Li7Fe4O12 (P1) was studied in r2SCAN+U, where its cell volume per atom equals 9 Å3/atom.
LiFe2Be3 (#194) was studied in DFT (PBE), where its density equals 4.40 g cm⁻³, its energy above the convex hull of competing phases equals 199 meV/atom, its cohesion energy equals 3.78 eV per atom and its Fermi-level density of states equals 0.40 per eV per atom.
AgNiCl3 (#161) was studied in r2SCAN+U, where its net spin moment equals 0.0 Bohr magnetons per atom.
Cs3CuC4 (#166) was studied in r2SCAN meta-GGA, where its ΔE_f equals 0.2 eV per atom.
Within r2SCAN meta-GGA, SrMgMnSb2 (#5) is found to have a density of 4.64 g cm⁻³, an energy above the convex hull of competing phases of 8 meV/atom and a cohesion energy of 3.17 eV per atom.
Within r2SCAN meta-GGA, NaCuMnTe2 (#156) is found to have a density of 5.18 g cm⁻³ and a cohesion energy of 3.16 eV per atom.
LiCu3ZrS4 (#215) was studied in HSE06 hybrid DFT, where its calculated band-gap energy equals 3.1 eV.
Within DFT (PBE), NdRuSi (#129) (remark: 4f levels left out) is found to have a calculated band-gap energy of 0.0 eV.
Lu(OH)Cl2 (#11) was studied in r2SCAN+D4, where its energy above the convex hull of competing phases equals -8 meV/atom.
U4NiSi3 (I4/mcm) was studied in r2SCAN meta-GGA, where its site magnetic moment (max.) equals 1.52 μB, its magnetic polarization J equals 0.00 T, its magnitude of the spin polarization at the Fermi level equals 0.0 % and its magnetic energy difference ΔE = E_other − E_FM (lowest-energy other order) equals -14 meV per magnetic atom.
Li7MgN3 (R-3m) (start: r²SCAN) was studied in G₀W₀@r2SCAN, where its minimum direct band gap E_g (G0W0 on r2SCAN) equals 4.24 eV and its E_g,dir − E_g (G0W0 on r2SCAN) equals 1.03 eV.
Within DFT (PBE), EuGa2 (#191) is found to have a net spin moment of 2.3 Bohr magnetons per atom.
Rb2NaTlCl6 (#225) was studied in G₀W₀@r2SCAN (with r2SCAN's spin-orbit coupling added), where its smallest direct bandgap in single-shot GW (G₀W₀) with spin–orbit effects equals 4.62 eV and its calculated ΔE_g (direct minus fundamental, SOC-corrected G0W0) equals 0.02 eV.
Tl2PdI4Br2 (#14) was studied in HSE06 hybrid DFT, where its calculated minimum direct energy gap equals 0.42 eV.
Within r2SCAN meta-GGA, Mn3Cr2O8 (P1) is found to have a cell volume per atom of 10 Å3/atom.
Within r2SCAN+U fit to orders, MnCrO4 (#65) (transition: Curie) is found to have a Curie-Weiss temperature from energy mapping of 143 K.